Computed values

PBEsol ΔSCF on r2SCAN+rVV10 geometries gives a surface Ni atom (bonded to 6 Al and 3 Ni, and to S of the adsorbate; 0.1 Å below the adsorbate-free surface's top heavy atom; one of 2 alike) beside adsorbed atomic S on bare NiAl(110) (coverage 1.08 per nm²) (remark: its lab check passed, but had no case like this) a Ni 2p3/2 core-level binding energy relative to EF (calibrated against one experimental peak) of 852.57 eV and an EB(Ni 2p3/2) − EB(substrate Ni 2p3/2) of -0.30 eV.